| Formula | Space group | Case | Theory | Remark | E<sub>surf</sub> [J/m²] |
|---|---|---|---|---|---|
| gold silicide (Au<sub>4</sub>Si) | I-42m | (110) face, slab thickness = 15.9 Å | r2SCAN | - | 0.9 |
| Au-In-Bi compound Au<sub>3</sub>In<sub>2</sub>Bi<sub>2</sub> | C2/m | (110) face, slab thickness = 4.1 Å | mBEEF | doubtful: it includes the strain energy of another functional's geometry | 0.5 |
| (010) Rb<sub>5</sub>H<sub>3</sub>Cl<sub>2</sub> surface | C2/m | slab thickness = 4.3 Å | vdW-DF-cx | doubtful: it includes the strain energy of another functional's geometry | 0.3 |
| Mg-Sn compound Mg<sub>2</sub>Sn<sub>5</sub> | P4/mbm | (100) face, slab thickness = 10.4 Å | WC | doubtful: it includes the strain energy of another functional's geometry | 0.5 |